Computed values

Within DFT-LDA, WZrSe₄ [P6̄m2, #187] (remark: doubtful) is found to have a N(E) within ~0.2 eV of EF of 0.213 states/eV per atom.

Zr₂SSeTe₂ [P3m1, #156] (+2% uniaxial strain along [1-100], other dimensions held) was studied in PBE+D3(BJ) (remark: doubtful), where its N(E) within ~0.2 eV of EF equals 0.183 states/eV per atom.

Within GGA-PBE, CsCl-type LiAu [Pm3̄m, #221] (+1% biaxial strain in the (111) plane) is found to have a N(E) within ~0.2 eV of EF of 0.240 states/eV per atom and an average Fermi velocity of 11.11 10⁵ m/s.

Ag₃Cu₃Sn₂ [Pm, #6] (+0.75% biaxial strain in the (001) plane) was studied in vdW-DF-C09, where its N(E) within ~0.2 eV of EF equals 0.238 states/eV per atom.